DFT results

SrZnAl2Si (I4mm) by DFT (PBE) -> atomic volume 20.3 Å^3/atom
hexagonal O6 Pa1 Sr1 Ta1 (#188) by r2SCAN meta-GGA -> magnetic moment per atom 0.00 μB/atom
orthorhombic As1 Be4 K1 Se3 (#38) by r2SCAN meta-GGA -> atomic volume 21.9 Å^3/atom
B-type samarium oxide by r2SCAN meta-GGA (remark: 4f moments left out) -> magnetic moment per atom 0.00 μB/atom
Sr2CoMnO6 (I4/mmm) by r2SCAN meta-GGA -> ρ 5.67 g/cm³, energy relative to the most stable decomposition products 76 meV per atom, cohesive energy of the solid 5.11 eV per atom, DOS at E_F 0.24 per eV per atom
orthorhombic H7 Ir1 Na2 (#63) by r2SCAN meta-GGA -> QTAIM atomic charge q(H) -0.27 e
orthorhombic Ba4 Ge1 O4 Si1 (#31) by PBEsol, on the structure from r2SCAN -> electronic part of the relative permittivity from the PBEsol functional 8.74
trigonal F6 In1 Na1 Ni1 (#163) by r2SCAN+U -> ρ 4.28 g/cm³, energy relative to the most stable decomposition products 18 meV per atom
hexagonal Al1 O4 Rb1 Si1 (#173) by HSE06 hybrid DFT -> theoretical energy gap 6.38 eV
monoclinic O5 Te1 Tl4 (#4) by r2SCAN+rVV10 -> ρ 9.17 g/cm³, energy relative to the most stable decomposition products 38 meV per atom, cohesive energy of the solid 3.57 eV per atom
cubic Co1 F6 Hg1 Rb2 (#225) by r2SCAN+U -> magnetic moment per atom 0.00 μB/atom
monoclinic Cl5 Lu1 Rb2 (#12) by DFT (PBE) -> formation energy from the elements -2.19 eV per atom
Na2NiF4 (P21/c) by r2SCAN+U -> maximum local magnetic moment 1.73 Bohr magnetons, saturation magnetization 0.00 T, ferromagnetic stabilization energy relative to the lowest competing magnetic order -27.4 meV per magnetic atom
monoclinic RbOH·3H₂O (#6) by r2SCAN meta-GGA -> magnetic moment per atom 0.00 μB/atom
cubic Co1 Eu1 O3 (#221) by DFT (PBE) -> maximum local magnetic moment 6.35 Bohr magnetons, saturation magnetization 0.96 T, abs(P(E_F)) 89 %
AgBe3AlO5 (R3m) by r2SCAN meta-GGA -> ρ 4.76 g/cm³, energy relative to the most stable decomposition products 20 meV per atom, cohesive energy of the solid 5.85 eV per atom